First-principles data

CoNiSi₂ [No. 4] | r²SCAN+rVV10 (remark: doubtful: it includes the strain energy of another functional's geometry) | E_f: -0.47 eV atom⁻¹
Ni₃GeSi [No. 63] | PBEsol | E_f: -0.42 eV atom⁻¹
Cd₃Sn₅O₈ [No. 42] | LAK (remark: doubtful: it includes the strain energy of another functional's geometry) | E_f: -1.30 eV atom⁻¹
HfSnSi₂O₈ [No. 119] | PBE (remark: doubtful: it includes the strain energy of another functional's geometry) | E_f: -2.54 eV atom⁻¹
sodium hexafluoroindate [No. 14] | PBEsol | E_f: -2.69 eV atom⁻¹
GeSSe [No. 164] | PBE+D3(BJ) | E_f: -0.24 eV atom⁻¹
BiAlO₃ [No. 140] | r2SCAN | E_f: -2.23 eV atom⁻¹
CdZnTe2 [P-4m2] | PBE+D3 | E_f: -0.40 eV atom⁻¹
Pb3GeSe4 [P4/mmm] | LDA (remark: doubtful: it includes the strain energy of another functional's geometry) | E_f: -0.39 eV atom⁻¹
VMoN2 [P3m1] | AM05 (remark: doubtful: it includes the strain energy of another functional's geometry) | E_f: -1.07 eV atom⁻¹
B₂NSb [No. 156] | revTPSS | E_f: 0.80 eV atom⁻¹
WTiO₄ [No. 65] | PW91 (remark: doubtful: it includes the strain energy of another functional's geometry) | E_f: -2.46 eV atom⁻¹
Zn₃STe₂ [No. 164] | PBE | E_f: -0.23 eV atom⁻¹
PtNiSi [P63/mmc] | PBEsol | E_f: -0.55 eV atom⁻¹
InGa₃Se₂S₂ [No. 156] | PBE+D3(BJ) | E_f: -0.59 eV atom⁻¹
HfZrCrN₃ [No. 107] | r2SCAN (remark: doubtful: it includes the strain energy of another functional's geometry) | E_f: -1.58 eV atom⁻¹